GLLB-SC run on TeAsI (space group P2₁/m), -1.2% (100) biaxial strain finished: average electron effective mass = 0.28 m₀
PBEsol run on MgHgZn3S5 (space group Imm2), on the lattice of MgHgZn3Se5 finished: average electron effective mass = 0.13 m₀
r2SCAN+D3(BJ) run on spinel Mg₂GeO₄, at p = 5 GPa finished: average electron effective mass = 0.36 m₀
LDA run on CF₄ phase II finished: average electron effective mass = 0.65 m₀
PBEsol+D3 run on In2GaAlN4 (space group Imm2), +1% biaxial strain in the (001) plane finished: average electron effective mass = 0.13 m₀
LDA run on C₇H₇ClN₂O (space group P1̄) (remark: doubtful) finished: average electron effective mass = 2.53 m₀
PBEsol run on SrO (space group P6₃/mmc), -1% (112̄0) biaxial strain (remark: doubtful) finished: average electron effective mass = 0.69 m₀ [expt.: unstrained SrO (Fm-3m): electron mass 0.77 m_e (polaron, Hall mobility)]
TASK run on CTl4Cl6O (space group R3m) (remark: doubtful) finished: average electron effective mass = 1.29 m₀
HSE06 run on alpha-B (space group R-3m), +1.6% biaxial strain in the (11-20) plane finished: average electron effective mass = 0.63 m₀ [expt.: unstrained B (β-rhombohedral, R-3m): electron mass 4.5 m_e]
HLE16 run on Ga₄AlAs₃Sb₂ (space group Imm2), at p = 1 GPa finished: average electron effective mass = 0.04 m₀
PBEsol run on In₂O₃ (space group Cmc2₁), +1.5% (001) biaxial strain finished: average electron effective mass = 0.27 m₀ [expt.: unstrained In2O3 (Ia-3): electron mass 0.3 m_e (crystalline)]
HSE06 run on K₂LaSbTe₃S (space group Pm) (remark: doubtful) finished: average electron effective mass = 0.30 m₀